DFT results

| Formula | Space group | Theory | Result |
|---|---|---|---|
| C7H12INO | P-1 | r2SCAN+rVV10 | conduction-band effective mass at 8° from [1−10] 3.3 m_0; effective mass mn* for electrons 23° away from the a axis 14 m_0; conduction-band effective mass at 11° from the normal to the (001) plane 27 m_0 |
| RbNpTiO5 | C2/c | r²SCAN | electron m* at 4° relative to the c axis 1.5 m_0; electron effective mass along the b axis 18 m_0; electron mass in a direction 4° away from the perpendicular to the b–c plane 27 m_0 |
| (C12H10O4N2)Cl2 | C2 | r2SCAN+rVV10 | electron effective mass along the b axis 2.7 m_0; effective mass mn* for electrons 3° away from the a axis 22 m_0 |
| Ac(CN2)I | P21/m | r²SCAN | effective mass mn* for electrons 18° away from the a axis 0.66 m_0; conduction-band effective mass at 18° from the normal to the (001) plane 1.5 m_0; electron effective mass along the b axis 4.9 m_0 |